Simulation summary

Compound & Case & Method & Remark & Energy of the heaped or upright form less the flat-lying form [eV] \\
\hline
Au_3 on F-terminated TiN(111), F filling every site of the next N layer & unreacted with the surface & RPBE & the same calculation in r2SCAN+rVV10 missed its lab check; rests on an intact structure that is metastable against reacting with the surface; an idealized termination & 0.28 \\